Calculated properties

- rhombohedral AgRb2SbI6 in No. 148: r²SCAN+rVV10 hole effective mass in the heaviest direction 0.39 mₑ, energy separation between the highest and second-highest valence bands at the VBM k-point 0.78 eV, minimum CB to CB+1 separation ΔE_min around the CBM 1.62 eV, smallest energy separation to the next band among states near the valence band maximum 0.68 eV, heaviest directional mass among electrons and holes 0.39 mₑ, heavier of the conduction- and valence-band DOS masses 1.07 mₑ
- KLiZnO2 in P3m1: r2SCAN hole effective mass in the heaviest direction 11.24 mₑ, energy separation between the highest and second-highest valence bands at the VBM k-point 0.00 eV, minimum CB to CB+1 separation ΔE_min around the CBM 3.22 eV, smallest energy separation to the next band among states near the valence band maximum 0.00 eV, energy separation between the CBM and the opposite-spin conduction band edge 0.00 eV, energy separation between the VBM and the opposite-spin valence band edge 0.00 eV
- orthorhombic SnSr3S4 in No. 36: r2SCAN hole effective mass in the heaviest direction 0.24 mₑ, energy separation between the highest and second-highest valence bands at the VBM k-point 0.71 eV, minimum CB to CB+1 separation ΔE_min around the CBM 0.00 eV, smallest energy separation to the next band among states near the valence band maximum 0.59 eV, heaviest directional mass among electrons and holes 0.53 mₑ
- trigonal ScMgAgCl6 in No. 149: r²SCAN+rVV10 hole effective mass in the heaviest direction 3.02 mₑ, valence-band DOS effective mass 9.39 mₑ, energy separation between the highest and second-highest valence bands at the VBM k-point 0.00 eV, smallest energy separation to the next band among states near the valence band maximum 0.00 eV
- tetragonal Li2RbAsS4 in No. 121: r2SCAN hole effective mass in the heaviest direction 2.90 mₑ, energy separation between the highest and second-highest valence bands at the VBM k-point 0.04 eV, min[E_CB2(k) − E_CB1(k)] for k near the CBM 2.13 eV, smallest energy separation to the next band among states near the valence band maximum 0.00 eV, energy separation between the CBM and the opposite-spin conduction band edge 0.00 eV, energy separation between the VBM and the opposite-spin valence band edge 0.00 eV
- orthorhombic GaTeCl in No. 58: r²SCAN+rVV10 hole effective mass in the heaviest direction 2.70 mₑ, energy separation between the highest and second-highest valence bands at the VBM k-point 0.17 eV, minimum CB to CB+1 separation ΔE_min around the CBM 0.00 eV, smallest energy separation to the next band among states near the valence band maximum 0.00 eV, energy separation between the CBM and the opposite-spin conduction band edge 0.00 eV, energy separation between the VBM and the opposite-spin valence band edge 0.00 eV
- orthorhombic CdCu2O2 in No. 21: r2SCAN hole effective mass in the heaviest direction 2.53 mₑ, energy separation between the highest and second-highest valence bands at the VBM k-point 0.96 eV
- BaSrCa2Te4 in P63/mmc: r²SCAN+rVV10 hole effective mass in the heaviest direction 0.93 mₑ, energy separation between the highest and second-highest valence bands at the VBM k-point 0.20 eV, minimum CB to CB+1 separation ΔE_min around the CBM 0.00 eV, smallest energy separation to the next band among states near the valence band maximum 0.10 eV
- LiGaO2 in Pna21: r2SCAN hole effective mass in the heaviest direction 4.25 mₑ, energy separation between the highest and second-highest valence bands at the VBM k-point 0.09 eV, minimum CB to CB+1 separation ΔE_min around the CBM 3.13 eV, smallest energy separation to the next band among states near the valence band maximum 0.01 eV, energy separation between the CBM and the opposite-spin conduction band edge 0.00 eV, energy separation between the VBM and the opposite-spin valence band edge 0.00 eV
- rhombohedral PbSb2Se2S2 in No. 166: r²SCAN+rVV10 hole effective mass in the heaviest direction 0.27 mₑ, energy separation between the highest and second-highest valence bands at the VBM k-point 1.47 eV, minimum CB to CB+1 separation ΔE_min around the CBM 0.79 eV, smallest energy separation to the next band among states near the valence band maximum 1.10 eV, heaviest directional mass among electrons and holes 0.27 mₑ
- wurtzite-derived beryllium silicon nitride: r2SCAN hole effective mass in the heaviest direction 2.64 mₑ, energy separation between the highest and second-highest valence bands at the VBM k-point 0.02 eV, minimum CB to CB+1 separation ΔE_min around the CBM 0.22 eV, smallest energy separation to the next band among states near the valence band maximum 0.00 eV
- cubic indium monobromide in No. 221: r²SCAN+rVV10 hole effective mass in the heaviest direction 0.27 mₑ, energy separation between the highest and second-highest valence bands at the VBM k-point 1.97 eV, minimum CB to CB+1 separation ΔE_min around the CBM 3.71 eV, smallest energy separation to the next band among states near the valence band maximum 1.86 eV, average effective mass of the heavier carrier 0.27 mₑ